First-principles data

* Al4CoNiW2 in P4/mmm: LDA density of states N(E) averaged over approximately EF ± 0.2 eV 0.390 states/eV per atom
* Li5PTe in P4/mmm, in the unit cell of Li5PSe: HSE06 effective mass of electrons 0.41 m_e
* AuRh2 in P-3m1: LDA density of states N(E) averaged over approximately EF ± 0.2 eV 1.377 states/eV per atom, mean Fermi velocity ⟨vF⟩ 3.436 10⁵ m/s
* Cr2N5Nb2Ta in Imm2: PBEsol E_form -0.90 eV atom⁻¹